Calculated properties

When a pair of neutral K and Ba atoms in vacuum (lowest electronic state found, positive if the Ba end is positive) is calculated with scalar-relativistic r2SCAN, the permanent dipole moment (PDM) at R = 0.6 Å is -1.26 D, the permanent dipole moment (PDM) at R = 0.7 Å is -1.39 D, the permanent dipole moment (PDM) at R = 0.8 Å is -0.02 D, the permanent dipole moment (PDM) at R = 0.9 Å is 0.86 D, the permanent dipole moment (PDM) at R = 1 Å is 2.47 D and the permanent dipole moment (PDM) at R = 1.1 Å is 3.25 D. We ran scalar-relativistic r2SCAN on a pair of neutral Cl and Y atoms in vacuum (lowest electronic state found, positive if the Y end is positive) and found that its permanent dipole moment (PDM) at R = 1.1 Å is 0.88 D, its permanent dipole moment (PDM) at R = 1.2 Å is -1.53 D, its permanent dipole moment (PDM) at R = 1.3 Å is -0.25 D, its permanent dipole moment (PDM) at R = 1.4 Å is -0.23 D, its permanent dipole moment (PDM) at R = 1.5 Å is 0.33 D and its permanent dipole moment (PDM) at R = 1.6 Å is 0.58 D.